DFT results

- hafnium titanium vanadium selenide (Hf2TiV2Se10) (P-3m1), neutral Li interstitial (Li_i), 45-atom supercell, referenced to the pure elements: LDA (remark: doubtful: it includes the strain energy of another functional's geometry) E_f -2.08 eV
- Ti10VSb5 (C2), neutral V-on-Sb antisite (next to 10 Ti), 32-atom cell, from the pure elements: r2SCAN+SOC (remark: doubtful: it includes the strain energy of another functional's geometry) E_f 2.35 eV